Computed values

| compound | space group | theory | remark | energy of mixing from SnO2 and TiO2 in the Pa-3 structure [meV/atom] |
|---|---|---|---|---|
| Ti3SnO8 | No. 148 | DFT-PBE | doubtful: it includes the strain energy of another functional's geometry | 4.196 |